Computed values

| Crystal | Case | Method | Remark | NQCC C_Q for ¹⁷O [MHz] | EFG asymmetry parameter η |
|---|---|---|---|---|---|
| low-density a-InGaZnO4 (ρ = 5.24 g/cm³) | O atom (bonded to 2 In and 2 Zn; 3.63 Å from the defect) at interstitial H (charge -1; as a hydroxyl; nearest metals Ga at 2.5 Å, In at 2.6 Å, In at 2.8 Å, In at 2.8 Å and In at 3.1 Å) | DFT-r2SCAN | such values missed their lab check; a learned potential made the glass; metals trap two of the electrons, and in HSE06 such forms are almost never as stable as charge +1 | -2.12 | 0.84 |